Computed values

monoclinic C₁₂H₁₆Cl₄CuN₂ (#15) was studied in r2SCAN+rVV10, where its Vzz(N) equals 1.90 ×10²¹ V/m², its asymmetry parameter η of the N EFG tensor equals 0.88, its magnitude of the N quadrupole coupling constant equals 0.939 MHz, its highest ν_NQR(N) equals 0.912 MHz, its Vzz(Cu) equals -15.0 ×10²¹ V/m² and its asymmetry parameter η of the Cu EFG tensor equals 0.18.

Within r2SCAN, monoclinic Sc₃PTe₂ (#15) is found to have a per-atom electron population of the occupied Te(5p) states of 4.7 and a centre of gravity of the occupied Te 5p states with respect to the Fermi energy of -4.22 eV.

Within r2SCAN+rVV10, triclinic ordered InTe₀.₅S₂.₅ (#1) is found to have a bulk modulus B0 of 22 GPa.

tetragonal Ca₄Pd₃Pt (#123) was studied in r2SCAN, where its ε2^inter(0.5 eV) equals 40, its ε2^inter(0.75 eV) equals 52, its ε2^inter(1 eV) equals 66, its ε2^inter(1.25 eV) equals 36, its ε2^inter(1.5 eV) equals 20 and its ε2^inter(2 eV) equals 9.1.

orthorhombic Ti₃Ir₅ (#65) was studied in r2SCAN, where its plasma frequency ωp equals 3.65 eV, its square root of the mean-square Fermi velocity equals 4.02 ×10⁵ m/s, its bulk resistivity × electron mean free path equals 15.9 ×10⁻¹⁶ Ω m², its minimum plasma energy ħω_p equals 3.53 eV, its ωp,max equals 3.79 eV and its figure of merit ρλ along the optimal transport axis equals 14.6 ×10⁻¹⁶ Ω m².

tetragonal LaUO₂I₂ (#99) was studied in r2SCAN+rVV10, where its electron eff. mass (ab plane) equals 0.73 m0 and its electron m* (∥ c) equals 23 m0.

Within r2SCAN+rVV10, orthorhombic Na₂LiTlBr₄ (#63) is found to have a ⟨V_Bader⟩(Na) of 9.6 Å³, a ⟨V_Bader⟩(Li) of 3.6 Å³, a ⟨V_Bader⟩(Tl) of 32.1 Å³ and a ⟨V_Bader⟩(Br) of 41.4 Å³.

Within r2SCAN+rVV10, CsNaHgSe2 (Cmme) is found to have an energy above hull (E_hull) of 0.0 meV/atom, a cohesive energy of 2.61 eV per atom, a D_calc of 5.27 g/cm3 and a formation energy with SOC of -1.011 eV per atom.

Within r2SCAN, rhombohedral MgPd₄GaAl₂ (#166) is found to have a volume of 14.6 Å³ per atom.

Within r2SCAN, hexagonal ScHfTi (#187) is found to have a Vzz(Sc) of -0.13 ×10²¹ V/m², an asymmetry parameter η of the Sc EFG tensor of 0.00, a magnitude of the Sc quadrupole coupling constant of 0.713 MHz, a highest ν_NQR(Sc) of 0.153 MHz, a Vzz(Hf) of -15.0 ×10²¹ V/m² and an asymmetry parameter η of the Hf EFG tensor of 0.00.

Within r2SCAN, tetragonal EuAsO₄ (#141) is found to have a magnitude of the O quadrupole coupling constant of 7.90 MHz and a highest ν_NQR(O) of 2.37 MHz.

rhombohedral KGeF₆ (#166) was studied in r2SCAN, where its volume equals 14.0 Å³ per atom.

Within r2SCAN, rhombohedral PbBi₂CdO₆ (#146) is found to have a ⟨V_Bader⟩(Pb) of 14.8 Å³, a ⟨V_Bader⟩(Bi) of 19.5 Å³, a ⟨V_Bader⟩(Cd) of 15.1 Å³ and a ⟨V_Bader⟩(O) of 14.0 Å³.

orthorhombic Ag₇Ga₂Al₂ (#44) was studied in r2SCAN, where its volume equals 17.0 Å³ per atom.

hexagonal ScNi₆Si₄ (#187) was studied in r2SCAN, where its volume equals 12.0 Å³ per atom.

Within r2SCAN, orthorhombic Au₁₀Zn₂Bi (#69) is found to have a 450 nm reflectance of 56 %, a 550 nm reflectance of 59 %, a 633 nm reflectance of 63 % and a 650 nm reflectance of 65 %.

monoclinic MnPdO₄ (#12) was studied in r2SCAN+U+rVV10, where its conduction-band mass along the layers equals 0.87 m0, its electron effective mass for density of states calculations equals 2.8 m0, its effective density of states in the conduction band at 300 K equals 1.2e+20 cm^-3, its energy separation to the next conduction band of the same spin equals 0.25 eV, its hole mass equals 2.6 m0 and its effective hole mass in the layer plane equals 2.9 m0.

Fe4Au (I4/m) was studied in r2SCAN, where its avg. Bader charge (Fe) equals 0.24 e and its avg. Bader charge (Au) equals -0.97 e.

Within r2SCAN, tetragonal Sr₂Pd₄ZnSb₃ (#115) is found to have a D_calc of 7.65 g/cm3.

orthorhombic ZrCrMn (#74) was studied in r2SCAN, where its volume equals 16.5 Å³ per atom.

Within r2SCAN, tetragonal Ru₂MnGa (#123) is found to have a mean imaginary dielectric constant ε₂ due to interband transitions at wavelengths of 800 to 2500 nm of 35.

monoclinic K₅IO₆ (#12) was studied in HSE06, where its computed band gap equals 3.55 eV.

Within r2SCAN+rVV10, orthorhombic PbSF (#64) is found to have a computed lowest direct bandgap of 1.84 eV and a computed band gap in the presence of spin-orbit coupling of 1.07 eV.

Within r2SCAN, monoclinic Y₃AgGa₃ (#12) is found to have an ε2^inter(0.5 eV) of 52, an ε2^inter(0.75 eV) of 47, an ε2^inter(1 eV) of 37, an ε2^inter(1.25 eV) of 29, an ε2^inter(1.5 eV) of 19 and an ε2^inter(2 eV) of 13.

ZrSe (Pnma) was studied in r2SCAN, where its Zr–Se nearest-neighbor distance equals 2.72 angstrom.

Within r2SCAN, trigonal La₆Ag₂Zn (#164) is found to have a volume-normalized absorption cross section of a small nanosphere in water (400–700 nm) of 21 μm²/μm³ and a volume-normalized absorption cross section of a small nanosphere in water (700–1350 nm) of 4.7 μm²/μm³.

Within r2SCAN, tetragonal NiCu (#141) is found to have a DOS at the Fermi level of 1.07 per eV per atom.

Within r2SCAN+rVV10, monoclinic PtIr₂Te₆ (#12) is found to have a per-atom electron population of the occupied Te(5p) states of 4.0 and a centre of gravity of the occupied Te 5p states with respect to the Fermi energy of -4.15 eV.

rhombohedral Sc₄Rh₂Au (#166) was studied in r2SCAN, where its Sc–Rh nearest-neighbor distance equals 2.73 angstrom and its Sc–Au nearest-neighbor distance equals 2.85 angstrom.

Within r2SCAN, tetragonal V₃Mn₄Fe (#123) is found to have an ε2^inter(3 eV) of 23 and an ε2^inter(5 eV) of 9.0.

Within HSE06, hexagonal EuZnOSe (#186) is found to have a computed lowest direct bandgap of 1.28 eV.

Within r2SCAN, monoclinic AgAlSeS (#9) is found to have a stiffness coefficient c46 of -1.8 GPa.